Within r²SCAN, the 36 In atoms in amorphous In-Zn oxide (In:Zn = 1:1) (defect-free, quenched sample 5) (remark: not checked against measurements; a learned potential made the glass) is found to have a standard deviation over atoms of the initial-state In 1s shift of 0.21 eV, a lowest initial-state In 1s binding-energy shift (relative to their mean) of -0.42 eV and a highest initial-state In 1s binding-energy shift (relative to their mean) of 0.50 eV.